According to mTASK, ordered BiOBr0.5I0.5 in P4mm has a conduction-band effective mass of 0.38 m_0. At the DFT-HSE06 level, Al3AsB2P4 in Cm (remark: doubtful) shows a conduction-band effective mass of 0.32 m_0. According to r2SCAN+D3(BJ)-ATM, IrO4Ta in C2/m has a conduction-band effective mass of 0.62 m_0. At the r2SCAN+rVV10 level, AgAuCl6Fr2 in I4/mmm shows a conduction-band effective mass of 0.77 m_0. At the EV93 level, Sc2InAlN4 in P4/mmm shows a conduction-band effective mass of 0.33 m_0. According to MS1, Rb2OsO4 in I-42m has a conduction-band effective mass of 3.42 m_0. At the TASK level, Se2Zr in R-3m shows a conduction-band effective mass of 0.48 m_0. According to r2SCAN+D4, a sheet of LuOBr in R-3m (1 layer) has a conduction-band effective mass of 0.90 m_0. According to r2SCAN+rVV10, Ba2CdZnO2S2 in P3m1 has a conduction-band effective mass of 0.27 m_0. At the DFT-PBEsol level, Ac2H4S2Sr in I4/mmm shows a conduction-band effective mass of 0.76 m_0. According to DFT-PBEsol, ordered Mg0.25Zn0.25Cd0.25Hg0.25Te in I-4 has a conduction-band effective mass of 0.07 m_0. At the rMS-RPBEl level, ordered InTe0.5Se0.5 in P-3m1 shows a conduction-band effective mass of 0.09 m_0. According to GAM, an atomically thin sheet of F2OPt in Pca21 (1 layer) has a conduction-band effective mass of 1.95 m_0. According to DFT-r2SCAN, Ag2Cr3O16Sc2W in P-4m2 has a conduction-band effective mass of 1.77 m_0. At the GAM level, K2TeBr4I2 in C2/m shows a conduction-band effective mass of 0.67 m_0. At the r2SCAN+rVV10 level, an atomically thin sheet of Cl4GaOTa in C2 (1 layer) shows a conduction-band effective mass of 0.78 m_0. At the rev-vdW-DF2 level, Ge2In2O8Sr in P-3 shows a conduction-band effective mass of 0.38 m_0. At the DFT-r2SCAN level, ClF3H2Na6 in Cm shows a conduction-band effective mass of 0.53 m_0. At the r2SCAN+D3(BJ) level, In2S2Se3 in Cm shows a conduction-band effective mass of 0.23 m_0. At the DFT-PBEsol level, Ga2GeSe in I-42d shows a conduction-band effective mass of 0.02 m_0. According to DFT (LDA), As2BiK4Mg4Sb in I4mm has a conduction-band effective mass of 0.12 m_0. According to r2SCAN+D3(BJ), ordered Na0.75Li0.25N3 in C2/m has a conduction-band effective mass of 1.13 m_0. At the LDA (VWN) level, Ba2Sr2SO3 in I4/mmm shows a conduction-band effective mass of 0.47 m_0. At the DFT (LDA) level, AlNaP2Se6 in C2 shows a conduction-band effective mass of 0.27 m_0. According to DFT (LDA), Bi2SbScSe6 in Cm has a conduction-band effective mass of 0.28 m_0. At the DFT-r2SCAN level, BaBiCa2PbSSb in I4mm shows a conduction-band effective mass of 0.33 m_0. At the DFT-r2SCAN level, ordered InP0.6Sb0.4 in C2 shows a conduction-band effective mass of 0.04 m_0. At the r2SCAN+SOC level, BiS3Sc in P21/m shows a conduction-band effective mass of 0.79 m_0. According to HISS, a sheet of NpO2F2 in R-3m (2 layers) has a conduction-band effective mass of 6.51 m_0. According to HSE06+D3, ordered YOBr0.5I0.5 in P4mm (remark: doubtful) has a conduction-band effective mass of 2.42 m_0. At the DFT-r2SCAN level, Pb3S2Te in C2/c (remark: doubtful) shows a conduction-band effective mass of 0.17 m_0. According to DFT-r2SCAN, an atomically thin sheet of InSiTe3 has a conduction-band effective mass of 0.35 m_0.